First-principles data

CuSi$_{2}$P$_{3}$(11$\bar{2}$0) in P3m1, #156 (3.7 Å thin film) was studied in PBE, where its average nearest-neighbor distance equals 2.192 Å, its geometric slab thickness excluding atomic radii equals 3.030 Å and its shortest nearest-neighbor distance equals 2.151 Å. Al$_{Fe}$ in iron cobalt nickel boride FeCoNi$_{2}$B$_{4}$ in Pm, #6 (site fraction 1/4) was studied in r2SCAN, where its D(E) averaged from about 0.4 eV below to about 0.4 eV above E$_{F}$ equals 0.402 states/eV per atom. Ba$_{La}$ in LaBC in I4mm, #107 (site fraction 1/8) was studied in PBEsol, where its D(E) averaged from about 0.4 eV below to about 0.4 eV above E$_{F}$ equals 0.421 states/eV per atom. V$_{S}^{0}$ in a sheet of hafnium sulfide HfS$_{2}$ (36-atom simulation cell) was studied in HSE06 (remark: doubtful: differences from other cells or methods may come from unequal k-meshes, smearings or other settings), where its net magnetic moment of the simulation cell (spin only) equals 0.000 μB and its largest single-site spin moment (m$_{max}$) equals 0.000 μB.